Simulation summary

| Crystal | Symmetry | Case | Functional | Remark | Result |
|---|---|---|---|---|---|
| NbO2 | P2_1/c | (001) facet, 5.1 Å film | r2SCAN | - | valence band maximum below the vacuum level 5.05 eV |
| Ir6CoGa5 | Immm | neutral Ga vacancy (site 2 of 3), 24-atom cell, from the pure elements | r2SCAN | doubtful: it includes the strain energy of another functional's geometry | defect formation enthalpy ΔHf 1.61 eV |
| Hf2Ta2V3C7 | R3m | C-site N (site 5 of 7), 4.76% N | r2SCAN-L | - | electronic density of states near the Fermi level (within about 0.4 eV) 0.358 states/eV per atom |
| MoRu2 | C2/m | - | r2SCAN+SOC | - | electronic density of states near the Fermi level (within about 0.2 eV) 0.786 states/eV per atom |
| Pd2Al | - | (001) film, about 15 Å thick, with Pt for the outermost Pd | PBEsol | - | work function 5.35 eV |
| SrNbO3 | I4/mcm | neutral interstitial H atom, 30-atom cell, from the pure elements | MS-B86bl | doubtful: it includes the strain energy of another functional's geometry | defect formation enthalpy ΔHf 1.30 eV |
| Mg2InAsN4 | Pmn2_1 | - | r2SCAN | - | mean atomic volume 12.8 Å³/atom |
| Y3Zn9Al2 | C2/m | Pb substituting for Al, 1 in 4 | mBEEF | - | electronic density of states near the Fermi level (within about 0.4 eV) 0.415 states/eV per atom |
| ScPt2In | P4/mmm | (110) surface, 7.3 Å film | SCAN+rVV10 | doubtful: it includes the strain energy of another functional's geometry | specific surface energy 1.18 J/m^2 |
| Ti2Co3Ir2Pt | C2/m | - | PBEsol+DMFT | - | highest long-lived on-site d-electron moment in the paramagnetic (PM) phase 0.433 μB; largest unscreened (instantaneous) d-shell local moment 1.586 μB; quasiparticle mass enhancement 1/Z 1.539 |
| Ta2MnFe | P4/mmm | (110) surface, 8.6 Å film | HSE06 | - | work function 4.69 eV |
| SrPdAuSi2 | I-4m2 | In substituting for Si, 1 in 10 | PBEsol | - | electronic density of states near the Fermi level (within about 0.4 eV) 0.425 states/eV per atom |
| BaAcO2I | I4mm | - | r2SCAN | - | lattice parameter along the a axis 4.359 Å; c-axis lattice parameter 14.41 Å; calculated density 6.346 g/cc; average nearest-neighbour interatomic distance 2.743 Å; average distance between Ac and its 4 nearest neighbours 2.414 Å |
| Zn5CdS2SeTe3 | Cm | - | revPBE0 | doubtful: it includes the strain energy of another functional's geometry | alloy formation enthalpy from the Cm parent compounds Cd6S2SeTe3 and Zn6S2SeTe3 -5.953 meV/atom |
| La2Hf3O9 | I23 | Hf-site vanadium, 1 in 6 | PBEsol | - | total spin moment per cell 1 μB; largest single-site spin moment (m_max) 0.730 μB |
| CsRbPdS2 | Imm2 | - | PBEsol | - | formation enthalpy -0.94 eV/atom |